DFT results

GaZnInO₄ (R3m, No. 160)
functional: PBE0
computed smallest direct gap: 3.683 eV
measured: GaZnInO4 (R-3m): band gap = 3.5 eV (single crystal)

Ge₆SeTe₅ (Cm, No. 8), under biaxial strain of +1% in the (001) plane
functional: r²SCAN
electron effective mass: 0.24 m_e